Computed values

## AlPO4 tridymite (space group P6_3mc), (0001)-plane biaxial strain: -2.4%
GLLB-SC results
computed band gap: 10.0 eV
experiment: unstrained AlPO4 (phase not stated): optical gap 8.1 eV

## tetragonal Bi2CuO4 (space group I4/mmm)
WC results
computed band gap: 0.0 eV
experiment: Bi2CuO4 (phase not stated): band gap 1.5 eV (photocathode material)

## Hf2S2SeTe (space group P3m1)
PBE+D3(BJ) results
computed band gap: 0.0 eV

## tetragonal BaPbTi2O6 (space group P4/mmm)
PBE+U results
computed band gap: 2.2 eV